First-principles data

gas-phase ion-pair formation e⁻ + InMe2(NH2) → InMe2⁺ + NH2⁻ + e⁻; r²SCAN-D4//ωB97X-D3(BJ) (remark: not checked against measurements); thermodynamic threshold energy at 0 K 8.41 eV
the reaction CH3C(CH)CH3* → CH3C(C)CH3* + H* on Ir(111); rev-vdW-DF2 (remark: this method missed its lab check); intrinsic activation energy of the surface step, from the adsorbed reactant 0.02 eV
reaction RhO$_2$(g) + e⁻ → RhO⁺(g) + O⁻(g) + e⁻; r²SCAN-D4//ωB97X-D3(BJ) (remark: not checked against measurements); thermodynamic threshold energy at 0 K 11.98 eV
third transition state in the aqueous cleavage of the Si-Sn bond of SiF3-SnH3 (a cluster model of SiGeSn) by water, 3 further explicit waters, in pure water, associative path; at this point: Si-Sn breaks; ωB97M-V/SMD//B3LYP-D4; WBI(Si–Sn_leaving) 0.36; IAO net charge q(Si) of the central atom 1.96 e; IAO charge on the leaving Sn -0.03 e
tungsten disilicide (WSi$_2$) (space group I4/mmm), vacancy-mediated migration of Sn, Si-site species + V_Si pair, chemical-potential range cut off by elemental precipitation or spontaneous vacancies, stability against other compounds not imposed; PBEsol on r²SCAN geometries (remark: the same calculation in r2SCAN missed its lab check; may not be converged with the cell's size; diffusion in real samples may be far faster); W-rich activation energy for diffusion via equilibrium vacancies 2.03 eV; Si-rich activation energy for diffusion via equilibrium vacancies 2.70 eV
one extra H2O molecule (intact or dissociated into two OH groups) in low-density a-InGaZnO$_4$ (5.53 g/cm³), void-adjacent site average; HISS (remark: a learned potential made the glass; not checked against measurements, and a related check on crystals missed); energy difference ΔE (two hydroxyls minus intact molecule) -0.45 eV
rearranged model of free-OH-bearing amorphous SiO$_2$ with HF adsorbed at an areal density of 2.8 nm⁻², 1.45 nm² surface cell; r²SCAN+rVV10 (remark: a rebuilt layer, which a real surface needn't reach; one patch of a glass that a learned potential made); pre-modification mean Bader charge, lifted surface O bonded to 1 added H -1.68 e; mean net Bader charge after modification, lifted surface O atoms bonded to 1 added H atoms -1.44 e; initial mean length of the O–Si back bonds that survive modification, for surface O that ends up lifted and bonded to 1 added H 1.647 Å; d$_{avg}$ of uncleaved oxygen–silicon back bonds once the surface is modified (lifted surface O carrying 1 added H) 1.637 Å
SiFI* dissociation to SiF* + I* on the NiSi(111) surface exposing both Ni and Si; harmonic transition-state theory on RPBE//rev-vdW-DF2 (remark: the saddle has no imaginary mode on a rigid slab; the surface itself rearranges; the saddle is mainly another motion than the bond's breaking); 300 °C reverse rate constant per site at unit coverages, log10(k/s⁻¹) 3.9